Simulation summary

1. cubic CsCl(100)/tetragonal Ba4As2O(001) stack: r2SCAN+rVV10 with HSE06 band edges band offset VBM(CsCl) − VBM(Ba4As2O) -4.87 eV, band offset CBM(CsCl) − CBM(Ba4As2O) 0.582 eV
2. rhombohedral RbHoO2(0001)/fluorite CaF2(111) stack, fit 2: r2SCAN+rVV10 with HSE06 band edges (remark: 4f levels left out) band offset VBM(RbHoO2) − VBM(CaF2) 7.44 eV, band offset CBM(RbHoO2) − CBM(CaF2) 3.02 eV
3. GaAs0.5625P0.4375/Al0.1875Ga0.8125As0.125P0.875 on GaAs(001): HSE06 with spin–orbit coupling band offset CBM(Al0.1875Ga0.8125As0.125P0.875) − CBM(GaAs0.5625P0.4375) -0.205 eV, band offset VBM(GaAs0.5625P0.4375) − VBM(Al0.1875Ga0.8125As0.125P0.875) 0.226 eV, calculated band gap of GaAs0.5625P0.4375 1.67 eV, calculated band gap of Al0.1875Ga0.8125As0.125P0.875 1.69 eV
4. monoclinic Nb2Se(100)/cubic AgSbF6(110) interface: r2SCAN+rVV10 (remark: this method failed a lab check: work of separation) ideal work of separation 1.47 J/m^2
5. fcc Au(111) contact to cubic Rb2Te(111): r2SCAN+rVV10 with HSE06 band edges (remark: this method failed a lab check: a barrier's change between two metals on one substrate) n-type Schottky barrier 1.00 eV, p-type Schottky barrier 1.52 eV
6. orthorhombic SrN6(011)/orthorhombic InOF(101) interface: r2SCAN+rVV10 ideal work of separation 0.890 J/m^2, d_min (film–substrate) 2.28 Å, potential step due to the interface dipole -0.175 eV
7. orthorhombic Ru5Si3(010) contact to tetragonal Cu2HgGeS4(110): r2SCAN+rVV10 with HSE06 band edges (remark: this method failed a lab check: a barrier's change between two metals on one substrate) n-type Schottky barrier 0.384 eV, p-type Schottky barrier 0.700 eV
8. Fm-3m Cu(110) on F-43m ZrCoBi(110): r2SCAN+rVV10 with HSE06 band edges (remark: this method failed a lab check: a barrier's change between two metals on one substrate) n-type Schottky barrier 0.579 eV, p-type Schottky barrier 0.717 eV
9. Fm-3m ZrC(100) on R-3m CaCN2(01-12): r2SCAN+rVV10 with HSE06 band edges (remark: this method failed a lab check: a barrier's change between two metals on one substrate) n-type Schottky barrier 2.66 eV, p-type Schottky barrier 2.19 eV
10. fcc Cu(111)/M'-GdTaO4(010) interface: r2SCAN+rVV10 d_min (film–substrate) 2.09 Å, potential step due to the interface dipole 0.974 eV
11. tetragonal TeO2(110)/rhombohedral Bi2Te3(0001) stack: r2SCAN+rVV10 with HSE06 band edges band offset VBM(TeO2) − VBM(Bi2Te3) -0.603 eV, band offset CBM(TeO2) − CBM(Bi2Te3) 3.26 eV
12. monoclinic SrNb2O6(010)/monoclinic ZrSe3(001) stack: r2SCAN+rVV10 with HSE06 band edges band offset VBM(SrNb2O6) − VBM(ZrSe3) -1.95 eV, band offset CBM(SrNb2O6) − CBM(ZrSe3) 1.62 eV
13. orthorhombic BaSiO3(001)/cubic SrSe(100) interface: r2SCAN+rVV10 ideal work of separation 0.800 J/m^2, d_min (film–substrate) 2.49 Å, potential step due to the interface dipole -1.54 eV
14. Pb(001) on Ta-terminated tungsten carbide-structured TaN(0001): r2SCAN+rVV10 ideal work of separation 2.56 J/m^2, Wad (capped at 2γ_metal) 0.933 J/m^2, contact angle (CA) 0 degrees, interfacial separation 2.51 Å
15. antifluorite Li2O(111)/tetragonal SnO2(101) interface: r2SCAN+rVV10 ideal work of separation 1.47 J/m^2, d_min (film–substrate) 1.90 Å, potential step due to the interface dipole -1.93 eV
16. cubic GaAs(110)/tetragonal ZnSiAs2(110) interface: r2SCAN+rVV10 ideal work of separation 1.73 J/m^2, d_min (film–substrate) 2.38 Å, potential step due to the interface dipole -0.0738 eV